Calculated properties

amorphous InGaZnO_x (In/Ga/Zn molar ratio 1/1/2), H atom (neighbours Zn at 1.75 Å (which has 5 O); nearest O at 2.28 and 2.49 Å) with the most spin in its sphere at interstitial H (charge 0; as H on metal; nearest metals Zn at 1.7 Å, Zn at 2.3 Å, In at 2.7 Å, Ga at 2.7 Å and Zn at 3.0 Å) by r²SCAN (remark: a learned potential made the glass; this form is never the stable one in HSE06) => s-like net spin within the atom's PAW radius 0.259 electrons
loss of the N(CH3)2 ligand from Mo(N(CH3)2)* to the Mo(111) surface, leaving Mo* by rev-vdW-DF2 (remark: this method missed its lab check) => energy barrier for the surface reaction from the adsorbed initial state 1.07 eV
bulk In2O3 (Ia-3), etch reaction 1/2 In2O3(s) + 3 iPrOH(g) → In(OiPr)3(g) + 1.5 H2O(g) by HSE06-D3(BJ)//r²SCAN+rVV10 (remark: only r2SCAN+rVV10 has a lab check's verdict) => overall reaction energy, normalized per atom removed 2.55 eV
bond scission of adsorbed CH2NH2 that gives CHNH2* and H* on ruthenium (0001) by RPBE//rev-vdW-DF2 => energy barrier for the surface reaction from the adsorbed initial state 0.34 eV
c-BN, carbon interstitial defect by DD-RSH-CAM (remark: a lower state may be missing; this method missed its lab check on levels) => ZPL (e⁻ capture at q = +1) 3.60 eV, relaxation energy for electron capture in charge state +1 0.63 eV, avg. phonon energy (e⁻ capture at q = +1) 148 meV, S (Huang–Rhys, lower bound) for e⁻ capture at q = +1 4.2, classical energy barrier to non-radiative electron capture by the defect in charge state +1 3.51 eV, PL band maximum ħω_max for radiative capture of a CBM electron in charge state +1 2.97 eV
Ga on Hf's site near the interface of amorphous HfO2 on amorphous InGaZn4O7, 3.8 Å into the amorphous HfO2 from interface 1, at a site bonded to 7 O by HSE06 (remark: one site in one model; a metastable level; includes a wider rearrangement of the stack; not converged with the cell's size; its depth differs with its charge; this method missed its lab check) => ε(0/-1) − E_VBM, a-HfO2 1.01 eV, CTL (0/-1) depth below the a-HfO2 CBM 4.55 eV
amorphous Ga2O3 (a-Ga2O3), O atom (neighbours Ga at 1.88 Å (which has 5 O), Ga at 1.89 Å (3 O), Ga at 1.95 Å (6 O); 3.36 Å from the defect) at an O vacancy (charge +1; the missing O was bonded to 2 Ga; nearest metals Ga at 1.9 Å, Ga at 2.9 Å, Ga at 3.1 Å, Ga at 3.4 Å and Ga at 3.5 Å) by HSE06 on r²SCAN geometries (remark: not checked against measurements; a learned potential made the glass; this form is never the stable one in HSE06) => isotropic component of the ¹⁷O hyperfine tensor -46.8 MHz, ¹⁷O hyperfine coupling A_xx (smallest-magnitude principal value) -32.4 MHz, principal ¹⁷O HFCC (middle in magnitude) -33.1 MHz, ¹⁷O HFC tensor principal value of greatest magnitude -75.0 MHz
shorted MIM capacitor with a wurtzite AlN(0001) dielectric and Al(111) electrodes, 8 cation planes thick, fcc Al strained to fit the film, abrupt single-domain model, polarized from bottom to top, with one N moved from the film's outermost layer into the electrode at the top interface, one per 58 Å², neutral cell by r²SCAN+rVV10 (remark: not checked against measurements; an electrode reconstructed) => distance from the vacancy to the nearest N atom after relaxation 2.98 angstrom, distance from the vacancy to the nearest Al atom after relaxation 1.80 angstrom, distance from the moved N to the nearest Al (after relaxation) 1.86 Å
amorphous In-Ga oxide (In:Ga = 1:1), O atom (bonded to 2 In and 1 Ga at 1.79 to 2.11 Å), defect-free, quenched sample 2 by LAK on r²SCAN geometries (remark: such values missed their lab check; a learned potential made the glass) => C_Q(¹⁷O) 3.93 MHz
orthorhombic CaIrSn2 (Cmcm), r2SCAN-optimized geometry with lattice parameters a < c < b by PBEsol + Boltzmann transport with a constant mean free path (remark: the same calculation in r2SCAN missed its lab check) => Hall carrier density at 295 K from the absolute value of the average Hall coefficient 1.69 ×10²² cm⁻³, ratio of Hall mobility to mean free path (in nm) at 295 K 1.85 cm²/Vs
gas-phase dissociation Hmmp → CH3OCHC(CH3)2OH + H, parent molecule: 1-methoxy-2-methyl-2-propanol by CCSD(T)//ωB97X-D3(BJ) (remark: not checked against measurements) => bond dissociation energy at 0 K 4.10 eV
bilayer of WSSe (S-W-Se from the bottom) on MoSSe (S-Mo-Se from the bottom) sliding from AbA BcB to AbA CaC stacking, stacking sequence read from the bottom up, capital letters denote anions, lattice-matched by strain by LDA (remark: not checked against measurements) => lattice constant 3.186 angstrom, change in the electrostatic potential step (top vacuum minus bottom vacuum) 151.2 mV, switchable 2D polarization (half the absolute change in out-of-plane dipole moment per unit area) 0.670 pC/m, sliding barrier (out of AbA BcB stacking) 22.87 meV per unit cell, sliding barrier per area (out of AbA BcB stacking) 2.601 meV/Å², energy barrier along the sliding pathway from the AbA CaC-stacked structure 14.48 meV per unit cell
hydrogen interstitial defect in amorphous In-Ga-Zn oxide of metal composition In:Ga:Zn = 1:4:1, 174-atom model no. 5 by DD-PBE0 + transition-state theory with r²SCAN prefactors (remark: a learned potential made the glass; the activation energy is too high, to judge by measurements) => E_a of defect diffusion in charge state +1, 100–400 °C 1.57 eV, log10 D_0 (cm²/s), q = +1, 100–400 °C -0.7
cubic Co (Fm-3m), Mn–Mn solute pair (both atoms on Co lattice sites), 108-site supercell, 3.52 Å apart, on lattice sites 3.51 Å apart, sharing 4 host neighbours, parallel moments by r²SCAN (remark: this method missed its lab check on indium's pairs in Cu and Ag; r2SCAN overstates cobalt's moment) => binding energy of the complex (positive if association is favoured) -0.053 eV
tetragonal (P42/nmc) Hf0.5Zr0.5O2 with Mg on 3.12% of the cation sites and compensating vacancies on 1.56% of the O sites, clamped to the polar phase's (111) plane at +1% biaxial strain, in its own lowest orientation, one quasi-random Zr16Hf15MgO63 cell by HSE06 on r²SCAN+rVV10 geometries (remark: not checked against measurements; the tetragonal cell is distorted, and is tetragonal only on average) => calculated band-gap energy (counting any defect levels) 5.8 eV
reduced-density amorphous InGaZnO4 (ρ = 4.75 g cm⁻³), O atom (bonded to 1 Ga and 2 Zn; to 1 In, 1 Ga and 1 Zn without the defect; 2.50 Å from the defect) at interstitial H (charge -1; as a hydroxyl; nearest metals Zn at 2.4 Å, In at 2.6 Å, In at 2.6 Å, In at 2.9 Å and Zn at 3.2 Å) by r²SCAN (remark: such values missed their lab check; a learned potential made the glass; it may ionize in a larger cell; metals trap two of the electrons, and in HSE06 such forms are almost never as stable as charge +1) => C_Q(¹⁷O) 4.29 MHz, η_Q 0.25
amorphous HfO2 with 6.7 OH per nm², reaction O-H* + HfCl4 → O-HfCl3* + HCl at a full inhibitor layer of ethanethiol (bound by EtSH + OH* → C2H5S* + H2O; 3.3 per nm²), less one molecule per cell,, 1.19 nm² cell, gas at 10 Pa by transition-state theory on HSE06-D3(BJ)//r²SCAN+rVV10 (remark: not checked against measurements; one patch of a glass that a learned potential made; with estimated vibrations) => log10 of the rate constant from the adsorbed state in s⁻¹ at 250 °C -2.6
CH4 on a (2×1)-O overlayer at threefold hollows on W(110), θ_O = 1/2 ML, molecularly adsorbed at 0.88 per nm² by r²SCAN+rVV10 (remark: not checked against measurements) => adsorbate binding energy E_b (more negative = stronger binding) -0.20 eV
the reaction Ir(MeCp)(cod)(g) + 75/2 O3(g) → Ir(s) + 14 CO2(g) + 75/2 O2(g) + 19/2 H2O(g), cod: 1,5-cyclooctadiene by CCSD(T) with measured sublimation enthalpies => ΔH(298 K) of reaction -138.72 eV
H–I pair (neutral atoms, isolated), lowest potential curve found, separated-atom asymptote set to zero by scalar-relativistic PBE0 (remark: not checked against measurements) => two-body interaction energy at 0.25 Å separation 699.5 eV, two-body interaction energy at 0.3 Å separation 470.2 eV, two-body interaction energy at 0.35 Å separation 325.0 eV, two-body interaction energy at 0.4 Å separation 231.3 eV, two-body interaction energy at 0.45 Å separation 169.2 eV, two-body interaction energy at 0.5 Å separation 127.0 eV
the reaction SiCl3CH2CHCH2* → CH2CHCH2* + SiCl3* on Ni/Si-terminated NiSi(111) by rev-vdW-DF2 (remark: not checked against measurements) => reaction energy with each species adsorbed separately -1.00 eV
α-cristobalite SiO2(101) terminated by 4.9 non-geminal single silanol groups per nm², reaction O-H* + SiMe3(NMe2) → O-SiMe2(NMe2)* + CH4 (first ligand exchange), surface cell area 1.63 nm² by r²SCAN+rVV10 => transition-state interatomic distance of the H–C bond made in the reaction 1.17 angstrom, transition-state interatomic distance of the Si–O bond made in the reaction 2.66 angstrom, d(O–H) at the TS (bond cleaved) 1.61 angstrom, d(Si–C) at the TS (bond cleaved) 2.31 angstrom, lower bound on ν‡ (imaginary mode, absolute value) 164 cm⁻¹
β-phase Si3N4(0001) with 6.0 NH2 and 6.0 NH per nm² and 5.3 HCl per nm² adsorbed on it, surface unit cell of 1.50 nm² by r²SCAN+rVV10 => average Bader charge before modification on lifted surface N bonded to 2 added H -1.57 e, post-modification mean Bader charge, lifted surface N bonded to 2 added H -1.13 e
orthorhombic Si2ON2 (Cmc21), chlorine replacing nitrogen by DD-RSH-CAM => most positive thermodynamically stable charge state 2 e, lowest stable charge state q -2 e
TiCl4 on clean β-Mo2N(001), molecularly adsorbed at 0.69 per nm² by rev-vdW-DF2 (remark: the same calculation in r2SCAN+rVV10 missed its lab check; the surface is metastable, as it has a lower form) => adsorbate binding energy E_b (more negative = stronger binding) -4.14 eV
4H-SiC, complex formed by the silicon vacancy and fluorine replacing carbon, 4H polytype, charge +1, spin 1, on the hexagonal site of Si and the quasi-cubic site of C, about Cs symmetry, nucleus: Si with 4 C at 1.83 to 1.90 Å, 1.83 Å from the atom with the most spin, mean of 2 alike, the lower in isotropic coupling's size of 2 such by DD-PBE0 on HSE06 geometries (remark: the isotropic part lacks core polarization) => isotropic ²⁹Si hyperfine parameter A_iso 9.20 MHz, anisotropic part b of the silicon-29 hyperfine interaction (where A∥ = a + 2b) -0.60 MHz
gaseous Nb(NH2)5, name: pentaamidoniobium by ωB97M-V//ωB97X-D3(BJ) (remark: not checked against measurements) => vertical ionization energy 8.55 eV, adiabatic IE 7.53 eV, EA (adiabatic) 0.74 eV, first VDE of the corresponding monoanion 1.25 eV
polar orthorhombic (Pca21) ZrO2 with Co on 3.12% of the cation sites and compensating vacancies on 1.56% of the O sites, stress-free, one quasi-random Zr31CoO63 cell, uniform polarization reversal through the tetragonal structure by HSE06 on r²SCAN+rVV10 geometries (remark: not checked against measurements) => polarization switching barrier 30.6 meV per formula unit
added fluorine atom in amorphous MoN, in one cell, at the highest saddle of the easiest endless path, with nearby atoms Mo 2.06, Mo 2.07, Mo 2.14, N 2.21, N 2.23, N 2.33, Mo 2.51 Å away, without zero-point energy by r²SCAN (remark: not checked against measurements; for H in metallic glasses such barriers are mostly above the measured ones; a learned potential made the glass) => energy barrier to permeation per permeating atom measured from gas-phase F2 -0.50 eV
amorphous InGaZnO_x (In/Ga/Zn molar ratio 2/1/1), O atom (bonded to 2 In and 1 Ga; 3.61 Å from the defect) at interstitial H (charge +1; as a hydroxyl; nearest metals In at 2.6 Å, In at 2.8 Å, Ga at 2.8 Å, In at 2.9 Å and Ga at 3.1 Å) by LAK on r²SCAN geometries (remark: such values missed their lab check; a learned potential made the glass) => C_Q(¹⁷O) 4.14 MHz
amorphous Si28B6P4O75 (BPSG, 3 B : 2 P : 14 Si), reaction P-O + HF → P-F + H-O of one molecule with one P-O bond, at one 1.56 Å bond of the attacked PO4 unit, selected for low transition-state energy, the leaving O bridging 1 P and 1 Si at an angle of 147° by r²SCAN+rVV10 (remark: not checked against measurements; the glass is a bond-switching model) => pre-reactive complex energy relative to the separated reactants (free molecule and empty glass) -0.44 eV
wurtzite Al0.67Sc0.33N with Zn on 4.17% of the cation sites and Ti on 4.17% of the cation sites, stress-free, one quasi-random Al28Sc16Ti2Zn2N48 cell, lowest unconstrained path found for polarization reversal in 48 formula units by HSE06 on r²SCAN+rVV10 geometries (remark: not checked against measurements; its saddle is one of uniform reversal) => polarization switching barrier 50.4 meV per formula unit